First-principles data

Task: estimate the PBE+D3(BJ) result for tetragonal SiS2 [I-42d] (-4.5% biaxial strain in the (001) plane).
Answer: energy relative to the unstrained cell 6.888 meV/atom and mean in-plane stress, positive in tension -1.259 GPa

Q: What does PET-OMat-S+D3(BJ) (machine-learned potential) give for GeSiC2 [P-4m2] (+2% biaxial strain in the (100) plane, other dimensions held)?
A: The energy relative to the unstrained cell is 13.49 meV/atom and the mean in-plane stress, positive in tension is 9.352 GPa.

Q: What does DFT-r2SCAN give for ZB GaAs (+2.4% biaxial strain parallel to (001))?
A: The energy relative to the unstrained cell is 9.641 meV/atom and the mean in-plane stress, positive in tension is 2.746 GPa.

Q: What does GFN1-xTB (tight binding) give for zinc-blende InP [F-43m] (-0.75% biaxial strain in the (001) plane)?
A: The energy relative to the unstrained cell is 0.721 meV/atom and the mean in-plane stress, positive in tension is -0.584 GPa.

Task: estimate the DFT-PBEsol result for AlB2N3 [I-4m2] (-1% biaxial strain parallel to (100)).
Answer: energy relative to the unstrained cell 3.675 meV/atom and mean in-plane stress, positive in tension -8.061 GPa

Task: estimate the PET-MAD-S 1.6 (machine-learned potential) result for AlB2N2P [I-4m2] (uniaxially strained by -3.6% along [100]).
Answer: energy relative to the unstrained cell 14.94 meV/atom and uniaxial stress, positive in tension -14.11 GPa

Q: What does GFN1-xTB (tight binding) give for B2NP [P3m1] (applied [11-20]–[1-100] shear of +1.8%)?
A: The energy relative to the unstrained cell is 1.587 meV/atom and the shear stress is 3.145 GPa.

Task: estimate the DFT (LDA) result for Li2O [Fm-3m] (-1% biaxial strain in the (001) plane).
Answer: energy relative to the unstrained cell 1.435 meV/atom and mean in-plane stress, positive in tension -2.566 GPa

Q: What does DFT-r2SCAN give for SnSi3 [P-4m2] (uniaxially strained by -1.6% along [100])?
A: The energy relative to the unstrained cell is 2.607 meV/atom and the uniaxial stress, positive in tension is -2.264 GPa.

Task: estimate the PET-OMAD-S (machine-learned potential) result for rock-salt ZrC [Fm-3m] (+3% biaxial strain in the (001) plane, other dimensions held).
Answer: energy relative to the unstrained cell 38.81 meV/atom and mean in-plane stress, positive in tension 14.39 GPa

Task: estimate the PET-MAD-S 1.6 (machine-learned potential) result for Li3Sb [Fm-3m] (+1% uniaxial strain along [111]).
Answer: energy relative to the unstrained cell 0.527 meV/atom and uniaxial stress, positive in tension 0.926 GPa

Q: What does DFT-r2SCAN give for B2 MgAg [Pm-3m] (+1.6% biaxial strain in the (110) plane) (remark: doubtful)?
A: The energy relative to the unstrained cell is 3.809 meV/atom.

Task: estimate the DFT-PBEsol result for GaBAs2 [R3m] (+3% uniaxial strain along [0001]).
Answer: energy relative to the unstrained cell 10.10 meV/atom and uniaxial stress, positive in tension 5.885 GPa

Q: What does DFT-PBE give for InAlN2 [R-3m] ((0001) biaxial strain, ε∥ = +2%, ε⊥ = 0)?
A: The energy relative to the unstrained cell is 12.92 meV/atom and the mean in-plane stress, positive in tension is 9.100 GPa.

Task: estimate the SevenNet-0 (machine-learned potential) result for B1 MgS (uniaxially strained by +1% along [001]).
Answer: energy relative to the unstrained cell 0.357 meV/atom and uniaxial stress, positive in tension 0.630 GPa

Task: estimate the DFT-PBEsol result for GaBAsSb [R3m] ((0001) biaxial strain, ε∥ = +2.4%, ε⊥ = 0).
Answer: energy relative to the unstrained cell 13.43 meV/atom and mean in-plane stress, positive in tension 4.449 GPa